Simulation summary

A (010)-oriented surface of Ag4SiSe4 (Cm, #8) (13.2 Å thick film) was studied in r2SCAN meta-GGA, where its surface energy per unit area equals 0.26 J/m2. Within r2SCAN meta-GGA, a (100)-oriented surface of MgZr2In (I4/mmm, #139) (6.5 Å thick film) is found to have a surface energy per unit area of 1.47 J/m2. A (10-10)-oriented surface of Ca3AuIn3Ge2 (P-62m, #189) (6.3 Å thick film) was studied in r2SCAN+SOC (remark: doubtful: it includes the strain energy of another functional's geometry), where its surface energy per unit area equals 0.95 J/m2. Within r2SCAN+D3(BJ), a (11-20)-oriented surface of 4H hexagonal silver (5.7 Å thick film) is found to have a surface energy per unit area of 1.46 J/m2. As measured, Ag (Fm-3m) has a mean surface energy of 1.14 J/m² (crystal-vapour). A (100)-oriented surface of MgLaIrSi2 (I-4m2, #119) (8.2 Å thick film) was studied in HSE06 hybrid DFT (remark: doubtful: it includes the strain energy of another functional's geometry), where its surface energy per unit area equals 1.47 J/m2. A (110)-oriented surface of InSnBi (F-43m, #216) (7.8 Å thick film) was studied in r2SCAN meta-GGA, where its surface energy per unit area equals 0.23 J/m2. Within GGA-PBEsol, the (110) surface of BeCu (Pm-3m) (9.4 Å film) is found to have a surface energy per unit area of 2.07 J/m2. A (11-20)-oriented surface of CsAcSSe (R3m, #160) (6.7 Å thick film) was studied in r2SCAN meta-GGA, where its surface energy per unit area equals 0.61 J/m2. Within PET-OMat-S (machine-learned potential), a (100)-oriented surface of Y3Sc7 (C2/m, #12) (8.3 Å thick film) is found to have a surface energy per unit area of 1.04 J/m2. The (100) surface of Cd2Zn3S4Se (Imm2) (7.9 Å film) was studied in r2SCAN+rVV10 (remark: doubtful: it includes the strain energy of another functional's geometry), where its surface energy per unit area equals 0.57 J/m2. Within DFT-LDA, a (010)-oriented surface of Cu2ZnSnSeTe3 (Cm, #8) (4.2 Å thick film) (remark: doubtful: it includes the strain energy of another functional's geometry) is found to have a surface energy per unit area of 0.51 J/m2. Within MACE-MPA-0 (machine-learned potential), the (110) surface of Ni3Ga2Al (P4/mmm) (8.1 Å film) is found to have a surface energy per unit area of 1.13 J/m2.